Computed values

1. delta-TiN: r2SCAN least plasma energy over polarisations 7.85 eV, share of sunlight that a flat surface absorbs 23 %, transmittance of daylight through a film 200 nm thick 0.0 %, ratio of the second-greatest to the greatest of the three principal plasma energies 1
2. tetragonal CsMg4SnSb2 [No. 123], wavelength: 633, thickness: 10: r2SCAN least plasma energy over polarisations 1.15 eV, reflectance at 633 nm 20 %, plasmonic quality −ε1/ε2 at 633 nm 0.00, lightness L* 57, redness a* 1, yellowness b* -18
3. rhombohedral Hg9O [No. 166], wavelength: 633, thickness: 10: r2SCAN least plasma energy over polarisations 4.13 eV, ratio of the second-greatest to the greatest of the three principal plasma energies 1, reflectance at 633 nm 53 %, plasmonic quality −ε1/ε2 at 633 nm 0.52, lightness L* 76, redness a* 5
4. Lu2Sc2NH4 [P-3m1], wavelength: 720, thickness: 10: PBE least plasma energy over polarisations 0.64 eV, reflectance at 720 nm 31 %, plasmonic quality −ε1/ε2 at 720 nm 0.00, lightness L* 66, redness a* -6, yellowness b* 6
5. tetragonal NaLiSbBr4 [No. 119]: r2SCAN+rVV10 least plasma energy over polarisations 0.15 eV, share of sunlight that a flat surface absorbs 44 %, plasmonic quality −ε1/ε2 at 633 nm 1.28, reflectance at 633 nm 62 %
6. cubic Li3Ge [No. 225], wavelength: 555, thickness: 10: PBEsol least plasma energy over polarisations 5.96 eV, ratio of the second-greatest to the greatest of the three principal plasma energies 1, width of the clear window above the lowest plasmon 0.75 eV, reflectance at 555 nm 4 %, plasmonic quality −ε1/ε2 at 555 nm 0.00, lightness L* 54